1. Ge-doped rutile TiO2 (1 Ge replacing Ti in 8 formula units), P1 phase, epitaxially strained in the (110) plane to match SnO2: PBEsol (remark: not checked against measurements; for one orientation of the dopants) total-energy difference (strained minus stress-free cell) 322.3 meV per formula unit, average in-plane stress σ_avg (> 0 for tension) 17.5 GPa, in-plane strain ε_a imposed through the basal lattice constant (tensile > 0) 4.22 %, in-plane strain imposed via lattice parameter c (positive = tensile) 9.37 %
2. rutile TiO2 with 2 Al_Ti and 1 V_O per 16-f.u. cell, (110) film commensurately strained to a RuO2 substrate, minimum-energy configuration among those examined, Cm symmetry: PBEsol (remark: not checked against measurements; the rutile cell can't hold a distortion that may lower it; for one orientation of the dopants) total-energy difference (strained minus stress-free cell) 81.6 meV per formula unit, average in-plane stress σ_avg (> 0 for tension) 5.0 GPa, in-plane strain ε_a imposed through the basal lattice constant (tensile > 0) -2.48 %, in-plane strain imposed via lattice parameter c (positive = tensile) 5.49 %
3. anatase TiO2 with 1 Ti replaced by Sn in a supercell of 8 formula units, (001) layer biaxially strained by 0%, P-42m space group: r2SCAN+rVV10 (remark: not checked against measurements) total-energy difference (strained minus stress-free cell) 0.0 meV per formula unit, average in-plane stress σ_avg (> 0 for tension) 0.0 GPa
4. Ruddlesden-Popper phase Sr3Ti2O7, (001) film at +2% biaxial strain, space group Fmm2: r2SCAN+rVV10 (remark: not checked against measurements; functionals give different space groups) total-energy difference (strained minus stress-free cell) 109.4 meV per formula unit, average in-plane stress σ_avg (> 0 for tension) 5.0 GPa
5. TiO2 in the rutile structure with Al on 1 of the Ti sites and H on 1 of the interstitial sites in 8 formula units, (110) film strained to lattice-match RuO2, minimum-energy configuration among those sampled, P1 space group: r2SCAN+rVV10 (remark: not checked against measurements) total-energy difference (strained minus stress-free cell) 96.3 meV per formula unit, average in-plane stress σ_avg (> 0 for tension) 5.4 GPa, in-plane strain ε_a imposed through the basal lattice constant (tensile > 0) -2.46 %, in-plane strain imposed via lattice parameter c (positive = tensile) 5.56 %
6. SrTiO3 with the perovskite structure, (110)-oriented film under +2% biaxial strain, space group Cc: PBEsol (remark: not checked against measurements) total-energy difference (strained minus stress-free cell) 41.2 meV per formula unit, average in-plane stress σ_avg (> 0 for tension) 5.4 GPa
7. rutile TiO2 with 2 Ga_Ti and 1 V_O per 8-f.u. cell, (110) film strained to lattice-match IrO2, minimum-energy configuration among those sampled, P1 space group: r2SCAN+rVV10 (remark: not checked against measurements; for one orientation of the dopants) total-energy difference (strained minus stress-free cell) 106.1 meV per formula unit, average in-plane stress σ_avg (> 0 for tension) 6.5 GPa, in-plane strain ε_a imposed through the basal lattice constant (tensile > 0) -2.33 %, in-plane strain imposed via lattice parameter c (positive = tensile) 6.29 %
8. anatase-structured TiO2, I41/amd phase, (001) film under 50% of the coherent epitaxial strain for CaRuO3: PBEsol (remark: not checked against measurements) total-energy difference (strained minus stress-free cell) 1.5 meV per formula unit, average in-plane stress σ_avg (> 0 for tension) 1.4 GPa, in-plane biaxial strain (tensile positive) 0.51 %
9. anatase-structured TiO2, (101) layer biaxially strained by +3%, C2/m space group: LDA (remark: not checked against measurements) total-energy difference (strained minus stress-free cell) 54.8 meV per formula unit, average in-plane stress σ_avg (> 0 for tension) 8.4 GPa
10. Sn-doped rutile TiO2 (1 Sn replacing Ti in 8 formula units), P1 phase, epitaxially strained in the (110) plane to match IrO2: PBEsol (remark: not checked against measurements) total-energy difference (strained minus stress-free cell) 111.8 meV per formula unit, average in-plane stress σ_avg (> 0 for tension) 4.7 GPa, in-plane strain ε_a imposed through the basal lattice constant (tensile > 0) -3.25 %, in-plane strain imposed via lattice parameter c (positive = tensile) 6.07 %
11. SrTiO3 with the perovskite structure, (001) epi layer, fully strained to SrVO3, sp. gr. I4cm: PBEsol (remark: not checked against measurements) total-energy difference (strained minus stress-free cell) 36.1 meV per formula unit, average in-plane stress σ_avg (> 0 for tension) -5.5 GPa, in-plane biaxial strain (tensile positive) -2.11 %
12. 4-formula-unit SrTiO3 perovskite supercell with 3 Ba substituted for Sr, lowest arrangement found, (001) film clamped to the lattice of SrVO3, space group P4mm: LDA (remark: not checked against measurements; functionals give different forms of the perovskite cell; for one orientation of the dopants) total-energy difference (strained minus stress-free cell) 169.6 meV per formula unit, average in-plane stress σ_avg (> 0 for tension) -12.0 GPa, in-plane biaxial strain (tensile positive) -3.78 %
13. TiO2 (rutile), (110) film strained 50% of the way to the lattice of RhO2, space group Cmm2: PBEsol (remark: not checked against measurements) total-energy difference (strained minus stress-free cell) 20.1 meV per formula unit, average in-plane stress σ_avg (> 0 for tension) 1.8 GPa, in-plane strain ε_a imposed through the basal lattice constant (tensile > 0) -1.37 %, in-plane strain imposed via lattice parameter c (positive = tensile) 2.39 %
14. rutile TiO2 with 2 La_Ti and 1 V_O per 8-f.u. cell, lowest-energy configuration found, (110) film under -2% biaxial strain, space group P1: r2SCAN+rVV10 (remark: not checked against measurements; the rutile cell is probably only metastable; the rutile cell is partly reconstructed; for one orientation of the dopants) total-energy difference (strained minus stress-free cell) 17.9 meV per formula unit, average in-plane stress σ_avg (> 0 for tension) -3.6 GPa
15. BaTiO3 with the perovskite structure, (001) layer biaxially strained by -3%, P4mm space group: PBEsol (remark: not checked against measurements) total-energy difference (strained minus stress-free cell) 61.9 meV per formula unit, average in-plane stress σ_avg (> 0 for tension) -6.4 GPa
16. La/Al co-doped SrTiO3 perovskite (1 La replacing Sr and 1 Al replacing Ti per 4 f.u.), lowest-energy configuration found, (110) film under +2% biaxial strain, space group P1: r2SCAN+rVV10 (remark: not checked against measurements; for one orientation of the dopants) total-energy difference (strained minus stress-free cell) 48.5 meV per formula unit, average in-plane stress σ_avg (> 0 for tension) 6.9 GPa
17. perovskite PbTiO3, (001) film at -1% biaxial strain, space group P4mm: r2SCAN+rVV10 (remark: not checked against measurements; functionals give different space groups) total-energy difference (strained minus stress-free cell) 23.5 meV per formula unit, average in-plane stress σ_avg (> 0 for tension) 3.5 GPa
18. rutile TiO2 with 2 Al_Ti and 1 V_O per 8-f.u. cell, (101) film strained to lattice-match SnO2, minimum-energy configuration among those sampled, P1 space group: LDA (remark: not checked against measurements) total-energy difference (strained minus stress-free cell) 165.7 meV per formula unit, average in-plane stress σ_avg (> 0 for tension) 13.7 GPa, in-plane strain ε_a imposed through the basal lattice constant (tensile > 0) 4.90 %, in-plane strain imposed via lattice parameter c (positive = tensile) 9.05 %
19. anatase TiO2 with 1 Ti replaced by Zr in a supercell of 8 formula units, film orientation: (001), biaxial strain: +2%, SG: P2: LDA (remark: not checked against measurements) total-energy difference (strained minus stress-free cell) 25.3 meV per formula unit, average in-plane stress σ_avg (> 0 for tension) 5.7 GPa
20. Ruddlesden-Popper Ba2TiO4, (001) film at +2% biaxial strain, space group Cmcm: PBEsol (remark: not checked against measurements) total-energy difference (strained minus stress-free cell) 37.2 meV per formula unit, average in-plane stress σ_avg (> 0 for tension) 2.6 GPa
21. Be-doped rock-salt MgO (1 Be replacing Mg in 16 formula units), (001) layer biaxially strained by 0%, R3m space group: LDA (remark: not checked against measurements) total-energy difference (strained minus stress-free cell) 0.0 meV per formula unit, average in-plane stress σ_avg (> 0 for tension) 0.0 GPa
22. TiO2 (rutile), pseudomorphic (111) layer on RuO2, Cm symmetry: PBEsol (remark: not checked against measurements; its symmetry isn't settled) total-energy difference (strained minus stress-free cell) 28.8 meV per formula unit, average in-plane stress σ_avg (> 0 for tension) -4.8 GPa, in-plane strain ε_a imposed through the basal lattice constant (tensile > 0) -2.77 %, in-plane strain imposed via lattice parameter c (positive = tensile) 5.25 %
23. rock-salt MgO with 1 Be for Mg in 16 formula units, (001) film clamped to the lattice of VN, space group Cm: PBEsol (remark: not checked against measurements) total-energy difference (strained minus stress-free cell) 32.1 meV per formula unit, average in-plane stress σ_avg (> 0 for tension) -10.1 GPa, in-plane biaxial strain (tensile positive) -2.92 %
24. rutile cell of 8 TiO2 formula units in which 1 Al and 1 Ta occupy Ti sites, (110) film commensurately strained to a IrO2 substrate, minimum-energy configuration among those examined, Cm symmetry: r2SCAN+rVV10 (remark: not checked against measurements; for one orientation of the dopants) total-energy difference (strained minus stress-free cell) 147.4 meV per formula unit, average in-plane stress σ_avg (> 0 for tension) 9.8 GPa, in-plane strain ε_a imposed through the basal lattice constant (tensile > 0) -2.33 %, in-plane strain imposed via lattice parameter c (positive = tensile) 6.89 %